DFT results

DFT-HSE06 predicts that monoclinic Ta2Nb2AsP3 (space group Cm) has a calculated electronic band gap of 0.0 eV.
DFT-r2SCAN gives orthorhombic InBPAs (space group Pmm2) a transverse elastic wave velocity in the polycrystal of 3.247 km/s and an elastic-constant Debye temperature TD of 402.3 K.
SevenNet-l3i5 (machine-learned potential) predicts that tetragonal W4Cr (space group I4/m) (remark: without LO-TO splitting) has a highest-frequency Γ mode without LO–TO splitting of 230 cm^-1.
DFT-r2SCAN predicts that hexagonal Mg3Y3IrSi2 (space group P-62m) has a room-temperature resistivity of 40 μΩ cm.
N12 predicts that orthorhombic MgHg2Se2Te (space group Imm2) has a bulk modulus K of 42 GPa.
PET-OMat-S (machine-learned potential) gives tetragonal MgIrGa (space group I4mm) (+2% biaxial strain in the (001) plane, other dimensions held) (remark: without LO-TO splitting) a highest-frequency Γ mode without LO–TO splitting of 289 cm^-1.
DFT-HSE06 predicts that Ca4La4IrRu (space group I4/mmm) has an atomic volume of 37 Å^3/atom.
PET-OMAD-S (machine-learned potential) predicts that tetragonal ZrNb2Mo3 (space group P4/mmm) has an atomic volume of 17 Å^3/atom.